r2SCAN+rVV10 gives amorphous Sn$_{0.69}$In$_{0.19}$W$_{0.12}$O$_{2.025}$ (remark: a learned potential made the glass) a ρ of 6.612 g/cc, an elastic modulus of 104 GPa, a ⟨CN_cation⟩ of 5.73, a mean bond length ⟨d⟩ of 2.049 Å and an energy of formation of -1.81 eV per atom.

r2SCAN with HSE06's shift predicts that amorphous Ge$_{0.3}$As$_{0.35}$Se$_{0.35}$ (remark: a learned potential made the glass) has a refractive index at 1550 nm of 3.665.

r2SCAN+rVV10 predicts that amorphous Si$_{0.39}$Ca$_{0.35}$B$_{0.26}$O$_{1.52}$ (remark: a learned potential made the glass) has a mean bond length ⟨d⟩ of 1.948 Å and an energy of formation of -3.03 eV per atom.

r2SCAN with HSE06's shift predicts that amorphous Al$_{0.5}$La$_{0.28}$Nb$_{0.22}$O$_{1.72}$ (remark: a learned potential made the glass) has a calculated Tauc gap of 4.63 eV and a refractive index at 633 nm of 1.923.

r2SCAN meta-GGA predicts that amorphous Hf$_{0.64}$Mg$_{0.36}$O$_{1.64}$ (remark: a learned potential made the glass) has a zero-frequency dielectric constant of 16.0.

r2SCAN+rVV10 gives amorphous Si50B25Na25 oxide (remark: a learned potential made the glass) a ρ of 2.204 g/cc, an elastic modulus of 44.8 GPa, a ⟨CN_cation⟩ of 4.05, a mean bond length ⟨d⟩ of 1.831 Å and an energy of formation of -2.73 eV per atom.

r2SCAN meta-GGA predicts that amorphous Si$_{0.66}$Na$_{0.34}$O$_{1.49}$ (remark: a learned potential made the glass) has a zero-frequency dielectric constant of 5.41.

r2SCAN with HSE06's shift gives amorphous Al48Si47P5 oxide (remark: a learned potential made the glass) a calculated Tauc gap of 6.36 eV and a refractive index at 633 nm of 1.519.

r2SCAN+D3 gives amorphous As$_{0.27}$Se$_{0.161}$S$_{0.569}$ (remark: a learned potential made the glass) a ΔE$_{f}$ of -0.00852 eV per atom.

a learned potential predicts that amorphous Al$_{0.5}$Sc$_{0.3}$Si$_{0.2}$O$_{1.6}$ has a ρ of 3.039 g/cc, a number of atoms per unit volume of 81.77 atoms/nm³ and a ⟨CN_cation⟩ of 4.758.

r2SCAN with HSE06's shift predicts that amorphous Si$_{0.94}$Zr$_{0.06}$O$_{2}$ (remark: a learned potential made the glass) has a refractive index at 633 nm of 1.495.

r2SCAN meta-GGA gives amorphous Hf$_{0.5}$Ti$_{0.3}$Sr$_{0.2}$O$_{1.8}$ (remark: a learned potential made the glass) a zero-frequency dielectric constant of 20.4.